Calculations on Mo2WS5Te [Cm] with HSE06+D3(BJ) yield a CBM effective mass of 0.49 m_0.

With rVV10, we obtain for InSbS4 [C2/m] (remark: doubtful) a CBM effective mass of 0.25 m_0.

With PBEsol, we obtain for Al2SrS2Se2 [Cccm] a CBM effective mass of 0.25 m_0.

Calculations on CsPN2 [Fd-3m] with LDA yield a CBM effective mass of 0.43 m_0.

Calculations on VAg3Te4 [P-43m] with HISS yield a CBM effective mass of 1.04 m_0.

With r2SCAN, we obtain for AlNaCs2BrF5 [I4mm] a CBM effective mass of 0.50 m_0.

Calculations on SnCaSe2 [R-3m] with LDA yield a CBM effective mass of 0.19 m_0.

Calculations on AlInBeSe4 [I-4] with PBEsol yield a CBM effective mass of 0.17 m_0.

Calculations on Al5As4Sb [Imm2] with r²SCAN+D3(BJ) yield a CBM effective mass of 0.32 m_0.

With HSE06, we obtain for SrBaCl4 [R-3m] a CBM effective mass of 0.39 m_0.

Calculations on Au2La2S5O [P1] with r2SCAN yield a CBM effective mass of 0.71 m_0.

Calculations on C3ClN [P21/m] with r²SCAN+rVV10+SOC yield a CBM effective mass of 1.12 m_0.

With PBEsol, we obtain for GaCsF4 [P4/mmm] a CBM effective mass of 0.51 m_0.

With r2SCAN, we obtain for Ba3Bi4O9 [R32] a CBM effective mass of 1.84 m_0.

Calculations on HfBaS3 [R-3c] with vdW-DF-C09 yield a CBM effective mass of 0.29 m_0.

Calculations on Li2TlPO4 [I-42m] with HISS+SOC yield a CBM effective mass of 0.81 m_0.